Calculated properties

r2SCAN+rVV10 with HSE06 band edges run on ZrSnS3 [#62], V_{S} defect, 4c (0.27, 0.25, 0.22) (remark: further charges may be stable) finished: number of unpaired electrons in the +2 charge state = 0.00, number of unpaired electrons in the +1 charge state = 1, number of unpaired electrons in the 0 charge state = 0.00
HSE06 hybrid DFT run on SrCa3IrO6(010) [#5], top layer Ca2O2, then Ca, from the bulk band edges finished: ionisation energy = 4.32 eV
r2SCAN meta-GGA run on V2.25Fe0.75Se4 [#12], random mixed crystal finished: atomic volume = 19.4 Å³ per atom
HSE06 hybrid DFT run on 4H-SiC [P63mc], B on Si's site next to Ge on Si's site (remark: at or just beyond a band edge in HSE06) finished: charge-state transition level (0/+) referenced to the VBM = -0.07 eV, charge-state transition level (0/+) under the CBM = 3.21 eV
HSE06 hybrid DFT run on InP [F-43m], S migration by the vacancy mechanism, zinc-blende, on P's site, paired with a vacancy of P, charge +2 (remark: The guest and the vacancy have formal charges of one sign, so they may repel, and be kept together only by the definition) finished: migration barrier in all three dimensions = 2.39 eV
r2SCAN+rVV10 run on LaMgGeBr [R-3m] finished: atomic volume = 28.7 Å³ per atom
r2SCAN meta-GGA run on BaNb0.5Ti0.5O3 [#221], random mixed crystal finished: average Nb–O nearest-neighbor distance = 2.03 Å, average Ti–O nearest-neighbor distance = 2.02 Å
r2SCAN+rVV10 with HSE06 band edges run on Sb2Se3 [C2/m], Se vacancy, site 4i at 0.12 0 0.96, in the growth that favours it most (remark: further charges may be stable) finished: formation energy at the VBM for charge state +2 = -0.09 eV, formation energy at the VBM for charge state +1 = 0.50 eV, formation energy at the VBM for charge state 0 = 0.84 eV
r2SCAN meta-GGA run on B6P [#166], neutral V_{B} defect, B-rich environment, lattice site 18h, frac. coords 0.1 0.9 0.38 finished: defect formation enthalpy ΔH_f = 5.18 eV
r2SCAN meta-GGA run on FeN(331) [#216], top layer half a plane of Fe, then half a plane of N and Fe and, on the other side, top layer half a plane of N, then half a plane of Fe and N finished: averaged surface energy E_surf = 1.76 J m⁻², mean tensile surface stress averaged over in-plane directions = 0.7 N/m
r2SCAN with HSE06 band edges run on AlSnSbO6 [#163], Nb_{Sn} defect (remark: further charges may be stable) finished: number of unpaired electrons in the +1 charge state = 0.00, number of unpaired electrons in the 0 charge state = 1
HSE06 hybrid DFT run on beta-Ga2O3 [#12], (Al_{Ga} + C_{O}) complex (remark: Al_Ga–C_O(+2) has rearranged away from the named sites; the host may rearrange around Al_Ga–C_O(+2)) finished: total magnetic moment in charge state +2 = 0 Bohr magnetons
r2SCAN meta-GGA run on Ti4C3N(110) [#221], top layer half a plane of Ti2C2, then Ti2CN finished: electron work function = 3.79 eV
r2SCAN with HSE06 band edges run on RbNa2TmF6 [#146], F_{i} defect finished: number of unpaired electrons in the +1 charge state = 0.00, number of unpaired electrons in the 0 charge state = 1, number of unpaired electrons in the -1 charge state = 0.00
r2SCAN with HSE06 band edges run on TiSnO4 [#109], Cr_{Sn} defect, at the chemical potential limit most favorable to the defect finished: midgap formation energy = 0.26 eV
r2SCAN meta-GGA run on shandite Ni3Sn2S2(01-12), top layer NiSn2, then S and, on the other side, top layer S, then 2 Ni finished: averaged surface energy E_surf = 0.79 J m⁻², mean tensile surface stress averaged over in-plane directions = 1.4 N/m
r2SCAN meta-GGA run on MgAuGa(10-10) [#189], top layer Mg, then Au finished: direction-averaged surface stress (tensile positive) = 1.4 N/m
r2SCAN+rVV10 with HSE06 band edges run on Cd4TeSeS2 [#121], N_{Te} defect finished: charge-state transition level (-/0) referenced to the VBM = 0.09 eV, charge-state transition level (-/0) under the CBM = 1.50 eV
r2SCAN with HSE06 band edges run on olivine-type Mg2SiS4 [Pnma], N on S's site, site 4c at 0.07 0.25 0.74, in the growth that favours it most (remark: further charges may be stable) finished: midgap formation energy = 1.81 eV
RPA+ on HSE06's orbitals run on rock-salt MgO, diffusion of interstitial sulfur, neutral (remark: In earlier runs, with structures that HSE06 relaxed itself, its barrier was 1.36 eV, so r2SCAN's may not suit this or the later methods; this method missed its lab check) finished: migration energy for three-dimensional diffusion = 1.18 eV
r2SCAN meta-GGA run on majindeite (Mg2Mo3O8) finished: formation energy from the elements = -2.37 eV atom⁻¹
r2SCAN with HSE06 band edges run on beta-Zn2P2O7, Li_{i} defect (remark: further charges may be stable) finished: number of unpaired electrons in the +1 charge state = 0.00, number of unpaired electrons in the 0 charge state = 1
r2SCAN meta-GGA run on Fe0.5Nb0.5B [#63], random mixed crystal finished: site-averaged size of the atomic-sphere spin moment on iron = 2.47 Bohr magnetons
r2SCAN meta-GGA run on La3PdAl3Ge2(0001) [#189], top layer La3Pd, then Al3Ge2 and, on the other side, top layer Al3Ge2, then La3Pd finished: averaged surface energy E_surf = 1.53 J m⁻², mean tensile surface stress averaged over in-plane directions = 2.0 N/m